Formula	Symmetry	Theory	Remark	Result
Ba<sub>2</sub>HfSnS<sub>6</sub>	Pmn2<sub>1</sub>, #31	r2SCAN	-	calculated lowest direct bandgap 1.614 eV
Cu<sub>4</sub>Cd<sub>3</sub>PbBi<sub>4</sub>	P-43m, #215	HSE06	doubtful: it includes the strain energy of another functional's geometry	formation energy 0.04 eV per atom